First-principles data

r²SCAN gives Si2BP (I-42d) a density of 2.68 g/cm³, an energy above competing phases of 36 meV/atom and a cohesive energy of 4.93 eV/atom.
r²SCAN gives orthorhombic Hf2V2O9 (No. 64) a density of 5.35 g/cm³, an energy above competing phases of 19 meV/atom and a cohesive energy of 6.77 eV/atom.
r2SCAN+rVV10 predicts that tetragonal RbHf2Ta5Bi (No. 129) (nonmagnetic calculation) has a density of 12.01 g/cm³, a cohesive energy of 6.58 eV/atom and a states at Fermi level of 1.046 per eV per atom.
r²SCAN predicts that trigonal Nd23Al6Zr5N24 (No. 164) has a density of 7.13 g/cm³, an energy above competing phases of 57 meV/atom and a states at Fermi level of 0.22 per eV per atom.
r²SCAN gives orthorhombic CsZr18Se20 (No. 25) a density of 6.49 g/cm³, an energy above competing phases of 34 meV/atom, a cohesive energy of 5.48 eV/atom and a states at Fermi level of 0.25 per eV per atom.
r2SCAN+rVV10 gives triclinic CuP3O8 (No. 2) a density of 3.18 g/cm³, an energy above competing phases of 70 meV/atom and a cohesive energy of 5.06 eV/atom.
r²SCAN gives W3Sb (P4/nmm) a density of 14.93 g/cm³, an energy above competing phases of 153 meV/atom, a cohesive energy of 6.46 eV/atom and a states at Fermi level of 0.28 per eV per atom.
r²SCAN gives tetragonal W4CoSi (No. 124) a density of 16.09 g/cm³, an energy above competing phases of 121 meV/atom, a cohesive energy of 6.95 eV/atom and a states at Fermi level of 0.49 per eV per atom.
r²SCAN predicts that orthorhombic La9B3C6I5 (No. 59) has a density of 5.90 g/cm³, an energy above competing phases of -12 meV/atom, a cohesive energy of 5.56 eV/atom and a states at Fermi level of 0.43 per eV per atom.
r2SCANh predicts that triclinic Sn7Ge15IrO44(AsO4) (No. 1) (nonmagnetic calculation) has a density of 5.22 g/cm³.
r2SCAN+rVV10 predicts that rhombohedral Sc3RhS6 (No. 146) has a density of 3.63 g/cm³, an energy above competing phases of 109 meV/atom and a cohesive energy of 5.41 eV/atom.
r2SCAN+rVV10 predicts that monoclinic K2ZnZrSe3S (No. 8) has a density of 4.13 g/cm³, an energy above competing phases of 28 meV/atom and a cohesive energy of 4.00 eV/atom.
r²SCAN predicts that hexagonal AgAuSc2O4 (No. 187) has a density of 6.90 g/cm³, an energy above competing phases of 16 meV/atom and a cohesive energy of 5.68 eV/atom.
r2SCAN+rVV10 predicts that Mg7TeI12 (R-3) has a density of 4.52 g/cm³, an energy above competing phases of 47 meV/atom and a cohesive energy of 2.79 eV/atom.
r²SCAN gives orthorhombic Ti7Ga2Sn2B8 (No. 31) a density of 5.73 g/cm³, an energy above competing phases of 21 meV/atom, a cohesive energy of 5.82 eV/atom and a states at Fermi level of 0.26 per eV per atom.
r²SCAN predicts that monoclinic Pd6Sn5 (No. 15) has a density of 9.56 g/cm³, an energy above competing phases of 26 meV/atom, a cohesive energy of 4.20 eV/atom and a states at Fermi level of 0.48 per eV per atom.